Task: estimate the r²SCAN result for a neutral Hf vacancy in Hf2PdH2 (I4/mmm) (25-atom cell).
Answer: mean radial displacement of the defect's first coordination shell (positive outward) 0.032 Å and largest displacement magnitude among host-lattice atoms 0.107 Å

Q: What does PBEsol+DMFT give for the (11-20) surface of TaNb2VN4 (P-6m2) (4.3 Å film)?
A: The maximum long-time d-shell magnetic moment in the paramagnetic phase is 0.405 Bohr magnetons, the largest instantaneous d-shell magnetic moment is 1.794 Bohr magnetons and the quasiparticle mass enhancement factor m*/mb is 1.194.

Q: What does HSE give for a (110) film of Ru3 Ti5 (about 9 Å thick, with Fe for the outermost Ru)?
A: The calculated band-gap energy is 0.00 eV.

Task: estimate the HSE result for the Al2 Ga1 P1 Sb2(010) surface (Cm) (10.5 Å film).
Answer: mean nearest-neighbour distance 2.452 Å, extent of the slab's atomic coordinates along the surface normal 9.053 Å and shortest interatomic contact 2.316 Å